Calculated properties

monoclinic HfO2 (space group P21/c), Sn on Hf's site next to Sn on Hf's site, charge -1, spin 1/2, about C1 symmetry, nucleus: Hf with 7 O at 2.06 to 2.24 Å, 4.0 Å from the atom with the most spin by hybrid DFT (HSE06) (remark: this charge is never the stable one; the isotropic part lacks core polarization) → isotropic hyperfine coupling constant of ¹⁷⁷Hf 9.07 MHz, ¹⁷⁷Hf anisotropic hyperfine parameter b (A∥ = a + 2b) 0.90 MHz
additional rhodium atom in the amorphous Na2Si2O5 matrix, charge +1, Fermi level at mid-gap, mean over cells' lowest sites by DFT (r2SCAN) (remark: not checked against measurements; a learned potential made the glass) → solution energy relative to bulk Rh 2.34 eV, insertion energy relative to an isolated Rh atom -3.06 eV
Al2O3 on cation-terminated In0.5Ga0.5As(001), O atom (bonded to 3 Al at 1.77 to 1.80 Å; 2.2 Å from the defect's centre; 2.7 Å into the amorphous Al2O3 from the interface) at an O vacancy (charge +2; 1.7 Å into the amorphous Al2O3 from the interface) in a stack by HSE06 ΔSCF (remark: atoms' shifts narrowly missed their lab check; one small model of the interface; the alloy is an ordered stand-in) → O 1s XPS peak shift toward higher binding energy from the average position inside the amorphous Al2O3 before the defect is introduced 1.34 eV
β-Si3N4(0001) terminated with 6.0 NH2 and 6.0 NH groups per nm², reaction N-H* + SnMe(NMe2)3 → N-SnMe(NMe2)2* + HNMe2 (first ligand exchange), 1.50 nm² cell by r²SCAN+rVV10 (remark: not checked against measurements) → E_ads before reaction (negative = bound) -0.75 eV, reaction energy from separated reactants to separated products -0.57 eV, energy of the separated products relative to the separated reactants for the best site identified -0.74 eV, ΔE_rxn from separated reactants to products still adsorbed on the surface -1.03 eV, desorption energy of the gas-phase product 0.46 eV
clean (11-20) surface of AlN, reaction AsH3(g) → AsH2* + H* (dissociative adsorption; AsH2 goes to the Al atom and H to the N atom) at two bonded surface atoms (bare Al and bare N), 1.07 nm² cell by HSE06-D3(BJ)//r²SCAN+rVV10 (remark: its k-points omit Γ, so the gap may be too wide) → calculated energy gap of the unreacted thin slab including surface states 4.75 eV, highest occupied level of the slab relative to the vacuum level before the reaction -6.55 eV, pre-reaction slab LUMO (vs. vacuum) -1.80 eV, calculated E_gap (thin slab, incl. surface states, TS) 4.08 eV, calculated gap between the highest occupied and lowest unoccupied levels of the thin slab bearing the adsorbed products (surface states included) 3.38 eV
Al3 Sc1 (space group Pm-3m), L12 structure, under a constant hydrostatic pressure of 4 GPa, in tension along [111], other stresses relaxed, stress and strain counted from the hydrostatic state by DFT (r2SCAN) (remark: past the first instability in r2SCAN) → minimum eigenvalue of the acoustic tensor at 17.5% tensile strain 8.2 GPa
loss of H⁺ from [La(H3SiO4)(H2O)7]²⁺ to form [La(H3SiO4)(OH)(H2O)6]⁺ in aqueous solution, ligand, in any protonation state: silicate by PBE0-D3(BJ)/SMD//B3LYP-D4 with no outer waters and a literature proton hydration energy (remark: the same calculation in ωB97M-V/SMD missed its lab check; the method's mean absolute error on like measurements is 4.1 log units) → acid dissociation constant (pKa) at 25 °C 11.6
gaseous Ni(CO)2(py), name: dicarbonyl(pyridine)nickel by binary-encounter-Bethe (BEB) theory on Hartree-Fock orbitals with an ωB97M-V threshold (remark: not checked against measurements; its ionization threshold is unsure) → total electron-impact ionization cross section at 8 eV 0.169 Å², total electron-impact ionization cross section at 10 eV 0.532 Å², total electron-impact ionization cross section at 12 eV 1.18 Å², total electron-impact ionization cross section at 15 eV 2.42 Å²
gas-phase reaction cyclo[CH2CH2CHCHCHCHCHCH] → cyclo[CCCH2CH2CHCHCHCH] + H2 by ωB97M(2)//PBE0-D3(BJ) (remark: not checked against measurements) → ΔH_rxn at 298 K 134.7 kJ mol⁻¹
α-quartz SiO2(10-10) with 7.6 vicinal ≡Si-OH per nm², intact adsorbed GaMe3, coverage 0.76 per nm² by r²SCAN on r²SCAN+rVV10 geometries → vacuum level with the adsorbate relative to that of the adsorbate-free surface 0.01 eV
bare (110)-oriented Mo, band of the up-and-down vibration of H bonded to three Mo (mixed with the in-plane vibration of H bonded to three Mo; 3 modes per cell) at the reacting site after the step SiH2* → SiH* + H* (earlier: SiH4 dissociates at its bond to H, then the fragment gives H to the face), 1.1 nm² cell by DFT (PBEsol) (remark: not checked against measurements; the product may have lower forms) → IR intensity per cell with the field normal to the surface 0.2 km/mol
Cu (space group Fm-3m), Co-H pair (Co on Cu's site and interstitial H), 108-site supercell, 1.82 Å apart, sharing 4 host neighbours, H beside 5 Cu by PBEsol on rescaled r²SCAN geometries (remark: not checked against measurements) → binding energy of the complex (positive if association is favoured) 0.209 eV